DFT results

- AuMg (R-3m): PBE (remark: doubtful: it relaxed to a cell whose proportions differ from the given one's by over 8%) density of states within about 0.2 eV of the Fermi level 0.347 states/eV per atom, mean Fermi velocity 10.48 10⁵ m/s